{"formula": "(10-10)-oriented AlTaTi surface", "sg": "P6_3/mmc", "case": "d_slab = 7.9 Å", "xc": "SCAN+rVV10", "remark": "doubtful: it includes the strain energy of another functional's geometry", "surface formation energy [J m⁻²]": 2.71}
{"formula": "(1 1 0)-oriented Al5Co4Pd surface", "sg": "P4/mmm", "case": "d_slab = 4.0 Å", "xc": "BEEF-vdW", "remark": "doubtful: it includes the strain energy of another functional's geometry", "surface formation energy [J m⁻²]": 2.14}
{"formula": "(11-20)-oriented CuNbPt surface", "sg": "P-6m2", "case": "d_slab = 4.3 Å", "xc": "MACE-MPA-0 (machine-learned potential)", "surface formation energy [J m⁻²]": 1.69}
{"formula": "(10-10)-oriented CoIrTa surface", "sg": "P6_3/mmc", "case": "d_slab = 7.3 Å", "xc": "r²SCAN", "surface formation energy [J m⁻²]": 2.69}
{"formula": "(1 1 0)-oriented Br4Cs2F2Ta surface", "sg": "C2/m", "case": "d_slab = 6.1 Å", "xc": "BEEF-vdW", "remark": "doubtful: it includes the strain energy of another functional's geometry", "surface formation energy [J m⁻²]": 0.11}
{"formula": "(11-20)-oriented CuPt-ordered GaInSb2 surface", "case": "d_slab = 6.7 Å", "xc": "r²SCAN", "surface formation energy [J m⁻²]": 0.50}
{"formula": "V4Fe5Al", "sg": "P4/mmm", "case": "(110) surface, 6.0 Å film", "xc": "r2SCAN+rVV10", "remark": "doubtful: it includes the strain energy of another functional's geometry", "surface formation energy [J m⁻²]": 2.64}
{"formula": "(1 0 0)-oriented CaGePt2Si surface", "sg": "P4/nmm", "case": "d_slab = 12.7 Å", "xc": "r²SCAN", "surface formation energy [J m⁻²]": 0.91}
{"formula": "(11-20)-oriented Al3GaInP5 surface", "sg": "R3m", "case": "d_slab = 5.9 Å", "xc": "PBEsol", "surface formation energy [J m⁻²]": 0.92}
{"formula": "(0 1 0)-oriented Co2CuPt2 surface", "sg": "Imm2", "case": "d_slab = 5.4 Å", "xc": "SevenNet-0 (machine-learned potential)", "surface formation energy [J m⁻²]": 1.92}
{"formula": "(10-10)-oriented Ca2Ga3Ru surface", "sg": "P6_3/mmc", "case": "d_slab = 14.2 Å", "xc": "PBEsol", "surface formation energy [J m⁻²]": 0.92}
{"formula": "(1 0 1)-oriented L10 AuCu surface", "sg": "P4/mmm", "case": "d_slab = 15.5 Å", "xc": "PBEsol", "surface formation energy [J m⁻²]": 1.23}